Computed values

Task: estimate the r2SCAN result for ZnHfN2 (R-3m).
Answer: crystallographic density Dx 10.18 g/cm3, ⟨dNN⟩ 2.210 Å, unit cell dimension a 3.200 Å, c-axis lattice parameter 15.00 Å and avg. NN distance at the Zn site (6 neighbors) 2.275 Å

Task: estimate the r2SCAN result for LiCaZn₄Ga₂Al₂ (C222).
Answer: crystallographic density Dx 4.582 g/cm3, ⟨dNN⟩ 2.618 Å, unit cell dimension b 11.60 Å, average bond length from Ca to its 16 closest atoms 3.279 Å and average bond length from Li to its 16 closest atoms 3.286 Å

Q: What does r2SCAN give for the zinc tantalum oxide ZnTa₂O₆ (C2/m)?
A: The crystallographic density Dx is 7.904 g/cm3, the ⟨dNN⟩ is 1.871 Å, the unit cell dimension a is 9.814 Å, the unit cell dimension b is 3.780 Å, the c-axis lattice parameter is 6.500 Å and the β (conventional cell) is 114.2 °.

Task: estimate the r2SCAN result for HfSi₂O₆ (Cm).
Answer: crystallographic density Dx 6.282 g/cm3, ⟨dNN⟩ 1.812 Å, unit cell dimension a 13.77 Å, unit cell dimension b 2.866 Å, c-axis lattice parameter 4.443 Å and β (conventional cell) 94.33 °

Task: estimate the r2SCAN result for intermetallic Au₄In₇Cu (P4̄3m).
Answer: crystallographic density Dx 10.11 g/cm3, ⟨dNN⟩ 2.782 Å, unit cell dimension a 6.477 Å and avg. NN distance at the Cu site (4 neighbors) 2.737 Å

Q: What does PBEsol give for Cu₂In₂Te₃S (C2)?
A: The crystallographic density Dx is 5.910 g/cm3, the ⟨dNN⟩ is 2.442 Å, the unit cell dimension a is 13.43 Å, the unit cell dimension b is 5.998 Å, the c-axis lattice parameter is 6.016 Å and the β (conventional cell) is 116.5 °.

Q: What does PBEsol give for fluorite-type SrCl₂ (-1.5% (001) biaxial strain)?
A: The crystallographic density Dx is 3.254 g/cm3, the ⟨dNN⟩ is 2.973 Å, the minimum first-shell coordination distance d_min of Cl is 2.973 Å, the distance from Cl to its farthest first-shell neighbor is 2.973 Å and the out-of-plane strain normal to (001) is 0.905 %.
Experiment gives unstrained SrCl2 (fluorite, Fm-3m) a density of 3.052 g/cm³ (300 K, X-ray density).

Task: estimate the HSE06 result for the magnesium oxide MgO₂ (Pnnm).
Answer: crystallographic density Dx 3.257 g/cm3, ⟨dNN⟩ 1.659 Å, unit cell dimension a 3.815 Å, unit cell dimension b 4.825 Å, c-axis lattice parameter 3.119 Å and avg. NN distance at the Mg site (8 neighbors) 2.287 Å
In the lab, MgO2 (Pa-3) shows a density of 3.3 g/cm³.

Task: estimate the r2SCAN result for Zn₆Se₅Te (P3m1).
Answer: crystallographic density Dx 5.340 g/cm3, ⟨dNN⟩ 2.468 Å, unit cell dimension a 4.054 Å, c-axis lattice parameter 19.98 Å and avg. NN distance at the Zn site (4 neighbors) 2.489 Å

Q: What does HSE06 give for Ca₂SbN₃ (C2/c)?
A: The crystallographic density Dx is 4.271 g/cm3, the ⟨dNN⟩ is 2.134 Å, the unit cell dimension a is 10.44 Å, the unit cell dimension b is 6.833 Å, the c-axis lattice parameter is 6.023 Å and the β (conventional cell) is 118.0 °.

Task: estimate the r2SCAN result for NiAs-type CoS (P63/mmc).
Answer: crystallographic density Dx 6.130 g/cm3, ⟨dNN⟩ 2.310 Å, unit cell dimension a 3.299 Å, c-axis lattice parameter 5.232 Å and avg. NN distance at the Co site (6 neighbors) 2.310 Å
In experiments on it, the density is 5.95 g/cm³ and a = 3.374, c = 5.188 Å (B8).

Task: estimate the r2SCAN+D3(BJ) result for N₂Te₃O (Cc).
Answer: crystallographic density Dx 5.871 g/cm3, ⟨dNN⟩ 1.962 Å, unit cell dimension a 8.882 Å, c-axis lattice parameter 6.915 Å, β (conventional cell) 121.3 ° and average distance from the Te site to the atoms in its nearest-neighbour shell 2.006 Å

Task: estimate the r2SCAN result for the sodium nickel selenide Na₂Ni₃Se₄ (Fmmm).
Answer: crystallographic density Dx 4.879 g/cm3, ⟨dNN⟩ 2.515 Å, unit cell dimension a 5.538 Å, unit cell dimension b 10.92 Å, c-axis lattice parameter 12.11 Å and average bond length from Ni to its 4 closest atoms 2.317 Å

Q: What does r2SCAN+D3(BJ) give for Na₂ThBrCl₅ (Cm)?
A: The crystallographic density Dx is 3.373 g/cm3, the ⟨dNN⟩ is 2.730 Å, the unit cell dimension a is 7.129 Å, the unit cell dimension b is 12.30 Å, the c-axis lattice parameter is 6.009 Å and the β (conventional cell) is 90.96 °.

Task: estimate the r2SCAN result for Sr2PdPtAg2Ge4 (C222).
Answer: crystallographic density Dx 7.931 g/cm3, ⟨dNN⟩ 2.728 Å, unit cell dimension a 6.296 Å, unit cell dimension b 10.34 Å, c-axis lattice parameter 6.324 Å and average bond length from Pd to its 4 closest atoms 2.615 Å

Task: estimate the r2SCAN result for intermetallic AgPt₂Zn (I4̄m2).
Answer: crystallographic density Dx 15.25 g/cm3, ⟨dNN⟩ 2.769 Å, unit cell dimension a 4.005 Å, c-axis lattice parameter 7.648 Å and avg. NN distance at the Ag site (12 neighbors) 2.790 Å